First-principles data

orthorhombic CdZnTe2 in Pmn21 | PET-OMat-S (machine-learned potential) | volume 33 Å³ per atom
orthorhombic NbAg2 in Immm | r²SCAN | density of states within about 0.2 eV of the Fermi level 0.416 states/eV per atom | mean Fermi velocity 4.369 10⁵ m/s